Simulation summary

Calculations on Mo₃Ti in Immm with DFT (PBEsol) yield a density of states within about 0.4 eV of the Fermi level of 0.776 states/eV per atom and a highest zone-centre vibration of the computed cell of 299.3 cm⁻¹.

With MS1, we obtain for AlAu₂CaMg in F222 a density of states within about 0.4 eV of the Fermi level of 0.452 states/eV per atom.

Calculations on Y3InN in Pm-3m with DFT (r2SCAN) yield a density of states within about 0.4 eV of the Fermi level of 0.391 states/eV per atom, a shear modulus (Hill average) of 69.88 GPa, a Young's modulus (Hill average) of 167.4 GPa, an elastic constant C11 of 186.1 GPa, an elastic constant C12 of 45.33 GPa and an elastic constant C44 of 69.53 GPa.

With DFT (PBEsol), we obtain for Ag₆AsO₈Sb in P23 a density of states within about 0.4 eV of the Fermi level of 0.371 states/eV per atom and a highest zone-centre vibration of the computed cell of 700.1 cm⁻¹.

Calculations on Al₂IrPt in Cmme with DFT (r2SCAN) yield a density of states within about 0.4 eV of the Fermi level of 0.402 states/eV per atom and a highest zone-centre vibration of the computed cell of 420.4 cm⁻¹.

With rVV10, we obtain for ordered PtS₀.₆SeTe₀.₄ in P3m1 a density of states within about 0.4 eV of the Fermi level of 0.318 states/eV per atom.

With DFT (PBEsol), we obtain for Al₃Rh₂Ti in P4/mmm a density of states within about 0.4 eV of the Fermi level of 0.470 states/eV per atom.

With rVV10, we obtain for 1T-Se₂V a density of states within about 0.4 eV of the Fermi level of 0.711 states/eV per atom, a spin polarisation near the Fermi level of 26.33 %, a highest zone-centre vibration of the computed cell of 309.1 cm⁻¹ and a largest spin moment on one atom of 0.809 μB.

With SCAN, we obtain for ordered Hf₁.₅Zr₀.₂₅Ti₀.₂₅Pd in I4mm a density of states within about 0.4 eV of the Fermi level of 0.644 states/eV per atom.

Calculations on NiSeY in Amm2 with rVV10 yield a density of states within about 0.4 eV of the Fermi level of 0.531 states/eV per atom.

With r2SCAN+SOC, we obtain for ordered Sn₀.₂Ge₀.₇Si₀.₁ in Cm a density of states within about 0.4 eV of the Fermi level of 0.032 states/eV per atom.

With hybrid DFT (HSE06), we obtain for CoSn2 in I4/mcm a density of states within about 0.4 eV of the Fermi level of 0.333 states/eV per atom.

With r2SCAN+SOC, we obtain for AgAu₃ in Fmmm a density of states within about 0.4 eV of the Fermi level of 0.278 states/eV per atom.

With DFT (PBEsol), we obtain for CoMn in Pmmn (at the lattice parameters of MnIr) a density of states within about 0.4 eV of the Fermi level of 1.400 states/eV per atom, a spin polarisation near the Fermi level of -28.43 %, a highest zone-centre vibration of the computed cell of 201.7 cm⁻¹ and a largest spin moment on one atom of 2.914 μB.

Calculations on BaInSi₃ in Fmm2 with DFT (r2SCAN) yield a density of states within about 0.4 eV of the Fermi level of 0.319 states/eV per atom.

Calculations on Hf₂NbO₈Sn in Cmm2 with hybrid DFT (HSE06) yield a density of states within about 0.4 eV of the Fermi level of 0.168 states/eV per atom.

Calculations on AgGaTi in Amm2 with HSE03 yield a density of states within about 0.4 eV of the Fermi level of 0.525 states/eV per atom.

With DFT-LDA, we obtain for BaO₈Pd₄ in R3̄m (remark: doubtful: a missing or small moment may come from starting with too little spin, or none) a density of states within about 0.4 eV of the Fermi level of 0.836 states/eV per atom.

Calculations on InNb₃ in Pm3̄n with rev-vdW-DF2 yield a density of states within about 0.4 eV of the Fermi level of 1.356 states/eV per atom.

Calculations on NbW in Imma with DFT (r2SCAN) yield a density of states within about 0.4 eV of the Fermi level of 0.705 states/eV per atom.

Calculations on ordered LaW₂Si₀.₅Ge₁.₅C in I4mm (-1.6% uniaxial strain parallel to [110]) with DFT-LDA yield a density of states within about 0.4 eV of the Fermi level of 0.480 states/eV per atom.

Calculations on FeIr₅ in Cmmm (+2.4% uniaxial strain parallel to [100]) with DFT-LDA yield a density of states within about 0.4 eV of the Fermi level of 1.159 states/eV per atom and a largest spin moment on one atom of 1.879 μB.

Calculations on CHf₂N₅Nb₄ in P3m1 with DFT (PBEsol) yield a density of states within about 0.4 eV of the Fermi level of 0.376 states/eV per atom, a shear modulus (Hill average) of 160.9 GPa, a Young's modulus (Hill average) of 410.7 GPa, an elastic constant C11 of 503.8 GPa, an elastic constant C12 of 179.3 GPa and an elastic constant C13 of 232.0 GPa.

Calculations on BaInPtZn in Cm with hybrid DFT (HSE06) yield a density of states within about 0.4 eV of the Fermi level of 0.458 states/eV per atom.